Calculated properties

compound & symmetry & functional & remark & formation energy [eV per atom] \\
\hline
orthorhombic WTa$_2$Ge$_2$Si$_4$ & C222 & PET-MAD-S 1.6 (machine-learned potential) & - & -0.26 \\
orthorhombic Al$_2$ZnAgLa & Imm2 & AM05 & - & -0.35 \\
ZrTiAs2 & P63mc & TM & doubtful: it includes the strain energy of another functional's geometry & -1.12 \\
Ra2ZrSnO6 & Fm-3m & HSE06 & - & -2.76 \\
rhombohedral Al$_5$Ga$_2$N$_7$ & R3m & GGA-PBEsol & - & -1.20 \\
tetragonal GaInCu$_2$Se$_4$ & I-4 & r²SCAN & - & -0.47 \\
monoclinic Sn$_2$ZrS$_4$Se$_2$ & Cm & HSE06+D3(BJ) & - & -0.92 \\
CoSnSi & P21/m & r²SCAN & - & -0.05 \\